Computed values

[r2SCAN] ReO [P-3m1], spin polarization neglected: volume = 12.5 Å³ per atom
[r2SCAN] W2V2O11 [Pbam]: shear modulus = 26 GPa, Young's modulus = 62 GPa